{"compound": "triclinic La8O4Se3S5", "space_group": "P1", "method": "DFT-PBE", "remark": "doubtful: it includes the strain energy of another functional's geometry", "La2OSe2–La2OS2 mixing energy (P21/c endmembers as reference) [meV per atom]": 9.370}